Computed values

gaseous NbCl5(NMe3), name: pentachloro(trimethylamine)niobium / ωB97X-D3(BJ) / largest Cl-Nb-N angle: 175 degrees